Computed values

MGGAC run on monoclinic ordered GaTe0.5S0.5 (C2/m, monoclinic) finished: mean electron effective mass = 0.34 electron masses
PBEsol+SOC run on tetragonal Ni4Zn (I4/m, tetragonal), (110) facet, film thickness 3.9 Å finished: net magnetic moment = 0.4 μB per atom
EAM (force field) run on tetragonal FePt2Ta (I4/mmm, tetragonal) finished: volume = 14 Å³ per atom
DFT (r2SCAN) run on Pt2Ag (P2/m) finished: density of states within about 0.4 eV of the Fermi level = 0.879 states/eV per atom
v2-sregTM run on trigonal Pb3SSeTe (P3m1, trigonal), Bi substitutional on Se (site 2 of 2), sublattice concentration 1/6 (remark: doubtful) finished: net spin moment of the cell = 0.404 μB, largest spin moment on one atom = 0.056 μB
hybrid DFT (HSE06) run on rhombohedral Pb3SnTe4 (R-3m, rhombohedral), I substitutional on Te (next to 3 Pb and 3 Sn), sublattice concentration 1/16 finished: calculated widest gap near the Fermi level = 0.744 eV, calculated gap between filled and empty levels = 0.000 eV
DFT (PBEsol) run on Ga4NPAs2 (P-4m2), neutral N interstitial, 32-atom cell finished: net spin moment of the cell = 0.926 μB, largest spin moment on one atom = 0.184 μB
hybrid DFT (HSE06) run on tetragonal CuGa2LiSe4 (I-42m, tetragonal) finished: hole mass (harmonic mean over directions) = 0.453 m_e
hybrid DFT (HSE06) run on tetragonal Au4Pd2Sr (I4/mmm, tetragonal) finished: calculated band gap = 0.0 eV
hybrid DFT (HSE06) run on CsCl-type CuGd, (110) facet, film thickness 12.2 Å finished: work function = 3.1 eV
mBEEF run on orthorhombic BaGa2Mg5 (Immm, orthorhombic), (010) facet, film thickness 12.2 Å (remark: doubtful) finished: density of states within about 0.2 eV of the Fermi level = 0.453 states/eV per atom
DFT (PBEsol) run on tetragonal Al3NbNi2 (P4/mmm, tetragonal), neutral Nb vacancy, 24-atom host supercell, chemical potentials taken from the elemental phases finished: formation energy = 2.0 eV